At the DFT-LDA level, VCr3 (Fm-3m) shows a D(E) averaged from about 0.4 eV below to about 0.4 eV above E_F of 0.575 states/eV per atom.